DFT results

Compound	Space group	Functional	Remark	Mixing energy relative to CdV2O6 and CdTa2O6 in the C2/m structure [meV atom⁻¹]
CdTaVO6	Cm, No. 8	optB88-vdW	doubtful: the cell and its end members may not have kept one structure	12.33